According to PBE, CoAg3 (space group P-6m2) (biaxially strained by -2% in the (0001) plane) (remark: doubtful) has an energy relative to the unstrained cell of 8.977 meV/atom. According to MACE-MPA-0 (machine-learned potential), Ti2PdZn (space group P4/mmm) (biaxially strained by -1% in the (001) plane) (remark: without LO-TO splitting) has a top optical phonon of 215 cm-1. According to vdW-DF, LiPt2 (space group Fd-3m) (remark: doubtful) has a density of states within about 0.2 eV of the Fermi level of 0.393 states/eV per atom. According to PW91, an atomically thin sheet of NbSe2 (uniaxial strain εyy = +1.5%, y in-plane and ⊥ shortest lattice vector) has a density of states within about 0.2 eV of the Fermi level of 0.924 states/eV per atom.